Compound  Case  Functional  Remark  Result
isolated Si⁰–In⁰ atom pair  lowest-energy state found, classical scattering from the repulsive branch, In incident on Si at rest, as a function of laboratory energy  scalar-relativistic r2SCAN  not checked against measurements  nuclear stopping cross section (at 509 eV) 614 eV Å²; nuclear stopping cross section (at 1526 eV) 1130 eV Å²; nuclear stopping cross section (at 5088 eV) 1940 eV Å²; nuclear stopping cross section (at 15265 eV) 2770 eV Å²
hydrogenated amorphous silicon carbonitride (SiCN:H) with 21% H (modelled as Si46N32C26H28)  one CH4 molecule, at one cell's lowest site, centred 1.74 Å from the nearest atom of the undisturbed glass, closest contact H to H 2.13 Å, at rest  r2SCAN+rVV10  the glass is a bond-switching model; bonds of the glass change; for the intact gas, which may also react with the glass; counted from a lower form of the glass  harmonic wavenumber of the guest with the glass held still (13th highest mode) 150 cm-1; harmonic wavenumber of the guest with the glass held still (14th highest mode) 110 cm-1; harmonic wavenumber of the guest with the glass held still (15th highest mode) 90 cm-1
(0001) face of wurtzite-structure ZnO after hydroxylation, carrying 5.6 OH bridges per nm²  C atom (bonded to 3 H and C) of intact adsorbed EtOH, surface concentration Γ = 0.92 nm⁻²  PBEsol ΔSCF on r2SCAN+rVV10 geometries  not checked against measurements; the slab has an unscreened polarization field; at best metastable, as a reacted form is lower; a bond of the surface opens  core-level C 1s binding-energy shift (relative to C bonded to 3 H and C in gaseous EtOH) -2.14 eV
amorphous HfO2 surface model (OH coverage = 6.7 nm⁻²)  band of the O-H stretch of hydrogen-bonded OH bonded to Hf (one mode per cell), cell covering 1.2 square nanometres  rev-vdW-DF2  one small patch, and a learned potential made the glass  mean length of the stretching bonds 0.981 Å